{"compound": "Ag2Al2SeS3 (001) surface", "space_group": "C2, no. 5", "method": "r2SCAN meta-GGA", "surface energy [J m-2]": 0.48}
{"compound": "Ca6Sn2O (100) surface", "space_group": "Fm-3m, no. 225", "method": "r2SCAN meta-GGA", "remark": "may be polar", "surface energy [J m-2]": 0.90}
{"compound": "PrCo2Ge2 (105) surface", "space_group": "I4/mmm, no. 139", "method": "r2SCAN meta-GGA", "surface energy [J m-2]": 1.32}
{"compound": "Al5O6(BO3)", "space_group": "Cmc21, no. 36", "system": "(001)-oriented surface", "method": "r2SCAN meta-GGA", "remark": "may be polar", "surface energy [J m-2]": 1.35}
{"compound": "RhSnS (100) surface", "space_group": "Pbca, no. 61", "method": "r2SCAN meta-GGA", "surface energy [J m-2]": 1.11}
{"compound": "D1a WNi4 (231) surface", "system": "treated as non-magnetic", "method": "r2SCAN meta-GGA", "surface energy [J m-2]": 2.86}
{"compound": "HoGeSi (041) surface", "space_group": "Cmcm, no. 63", "method": "r2SCAN meta-GGA", "surface energy [J m-2]": 0.84}
{"compound": "Hf3OsCu2 (11-20) surface", "space_group": "P-3m1, no. 164", "method": "r2SCAN meta-GGA", "surface energy [J m-2]": 1.99}